m-HfO<sub>2</sub>, substitutional nitrogen impurity at the oxygen site (N<sub>O</sub>), oxygen site having 3 hafnium neighbours, mean distance 2.08 Å, excess of spin-up over spin-down worth 1 μB at charge +2 and 0 μB at charge +1, charge +1 relaxed to a metastable form by HSE06 hybrid DFT (remark: it has rearranged away from the named sites; one charge is never the lowest (negative U); such barriers missed their lab check, and real ones can be far lower) => height of the crossing point above the initial-state minimum in the configuration coordinate diagram, electron capture at q = +2 2.49 eV, Marcus barrier for electron capture in charge state +2 0.74 eV